Q: What does r2SCAN give for an O atom (bonded to 1 In, 2 Ga and 1 Zn; 2.96 Å from the defect) at interstitial H (charge -1; as H on metal; nearest metals Zn at 1.6 Å, Zn at 1.8 Å, Ga at 2.8 Å, Ga at 3.0 Å and In at 3.1 Å) in InGaZnO₄ (amorphous, quench rate = 3 K/ps) (remark: such values missed their lab check; a learned potential made the glass; usually not the lowest form at this charge)?
A: The nuclear quadrupole coupling constant C_Q of ¹⁷O is -4.15 MHz and the EFG asymmetry parameter η is 0.67.